Compound  Case  Functional  Remark  Work function Φ of the adsorbate/substrate system [eV]
O-precovered Ru(0001) (0.25 ML, hcp sites, 2×2)  intact adsorbed SiH3, coverage 0.99 per nm²  r2SCAN on r2SCAN+rVV10 geometries  at best metastable, as a reacted form is lower  5.13